Simulation summary

[DFT-r2SCAN] Sc2InAl3N6 (P-3m1), neutral Sc-on-Al antisite (site 2 of 2), 48-atom cell, from the pure elements: defect formation enthalpy ΔHf = -1.18 eV
[DFT-r2SCAN] PbSnSSe (P2/m), neutral Pb interstitial, 32-atom cell, from the pure elements: defect formation enthalpy ΔHf = 2.30 eV
[r²SCAN+D3(BJ)] TiZrGe4O12 (C2, #5), neutral interstitial Li (Li_i), 36-atom supercell, elemental reference states: defect formation enthalpy ΔHf = -1.82 eV
[MS-B86bl] Sc3Sb2Te (P63/mmc, #194), neutral Te self-interstitial (Te_i), 48-atom supercell, elemental reference states (remark: doubtful: it includes the strain energy of another functional's geometry): defect formation enthalpy ΔHf = 3.52 eV
[MS1] NbOsSb (F-43m), neutral Os vacancy, 24-atom cell, from the pure elements: defect formation enthalpy ΔHf = 3.43 eV
[r²SCAN+SOC] SnPtS (Pca21, #29), neutral Sn-on-Pt antisite (Sn_Pt), 24-atom supercell, elemental reference states (remark: doubtful: it includes the strain energy of another functional's geometry): defect formation enthalpy ΔHf = 2.70 eV
[DFT-r2SCAN] Ga3InP3Sb (Pmm2, #25), neutral vacancy on the In sublattice (V_In), 32-atom supercell, elemental reference states: defect formation enthalpy ΔHf = 1.64 eV
[PET-OMat-S (machine-learned potential)] ZrHf3S5Te3 (Pm, #6), neutral vacancy on the Te sublattice (V_Te) (next to 1 Hf and 2 Zr), 24-atom supercell, elemental reference states (remark: doubtful: it includes the strain energy of another functional's geometry): defect formation enthalpy ΔHf = 2.13 eV
[DFT-PBEsol] CsNaHgF6 (P312), neutral F vacancy, 27-atom cell, from the pure elements: defect formation enthalpy ΔHf = 0.39 eV
[r²SCAN+rVV10] Zn3CdO4 (R-3m, #166), neutral Zn-on-Cd antisite (Zn_Cd), 32-atom supercell, elemental reference states: defect formation enthalpy ΔHf = -0.44 eV
[DFT (LDA)] SnSi4Ge5 (Imm2, #44), neutral Sn-on-Ge antisite (Sn_Ge) (site 5 of 5), 30-atom supercell, elemental reference states (remark: doubtful: it includes the strain energy of another functional's geometry): defect formation enthalpy ΔHf = 0.11 eV
[AM05] Al5Ga2InN8 (P3m1, #156), neutral Ga-on-In antisite (Ga_In), 64-atom supercell, elemental reference states (remark: doubtful: it includes the strain energy of another functional's geometry): defect formation enthalpy ΔHf = -1.92 eV
[DFT-r2SCAN] GaCu2AgS4 (Pmn21, #31), neutral vacancy on the Cu sublattice (V_Cu), 32-atom supercell, elemental reference states: defect formation enthalpy ΔHf = 2.13 eV
[DFT-PBEsol] SnGe9Si6 (R3m, #160), neutral Sn-on-Si antisite (Sn_Si) (site 5 of 6), 48-atom supercell, elemental reference states: defect formation enthalpy ΔHf = 0.17 eV
[HSE06+D3(BJ)] Hf2Se3Te (P2/m, #10), neutral vacancy on the Se sublattice (V_Se) (site 3 of 3), 24-atom supercell, elemental reference states (remark: doubtful: it includes the strain energy of another functional's geometry): defect formation enthalpy ΔHf = 4.68 eV
[MS-PBEl] SnGeTe3 (P-31m), neutral Sn vacancy, 30-atom cell, from the pure elements (remark: doubtful: it includes the strain energy of another functional's geometry): defect formation enthalpy ΔHf = 1.51 eV
[DFT-HSE06] AlPtHf (P31m, #157), neutral vacancy on the Al sublattice (V_Al), 27-atom supercell, elemental reference states (remark: doubtful: it includes the strain energy of another functional's geometry): defect formation enthalpy ΔHf = 2.80 eV
[DFT-HSE06] SnGe7 (P-4m2, #115), neutral vacancy on the Ge sublattice (V_Ge) (site 4 of 4), 32-atom host supercell, Sn-rich regime (remark: doubtful: it includes the strain energy of another functional's geometry): defect formation enthalpy ΔHf = 3.18 eV
[LAK] HfGe (Fm-3m, #225), neutral interstitial O (O_i), 32-atom host supercell, Ge-rich regime (remark: doubtful: it includes the strain energy of another functional's geometry): defect formation enthalpy ΔHf = -1.51 eV
[WC] shandite-type Sn2Co3S2, neutral vacancy on the Sn sublattice (V_Sn) (6-fold site), 28-atom supercell, elemental reference states (remark: doubtful: it includes the strain energy of another functional's geometry): defect formation enthalpy ΔHf = 2.11 eV
[DFT-PBEsol] InZnF5 (C2/c, #15), neutral vacancy on the F sublattice (V_F) (site 3 of 3), 28-atom supercell, elemental reference states: defect formation enthalpy ΔHf = 4.33 eV
[DFT-r2SCAN] NiLa2Ba2Te2O12 (R-3, #148), neutral Ni self-interstitial (Ni_i), 38-atom supercell, elemental reference states: defect formation enthalpy ΔHf = 3.62 eV
[r²SCAN+D3(BJ)-ATM+SOC] In2NP (P3m1, #156), neutral vacancy on the P sublattice (V_P) (site 1 of 2), 32-atom supercell, elemental reference states (remark: doubtful: it includes the strain energy of another functional's geometry): defect formation enthalpy ΔHf = 1.38 eV
[DFT-PBEsol] Nb12TaSb3 (Pmmm, #47), neutral vacancy on the Nb sublattice (V_Nb) (site 1 of 5), 32-atom supercell, elemental reference states: defect formation enthalpy ΔHf = 3.52 eV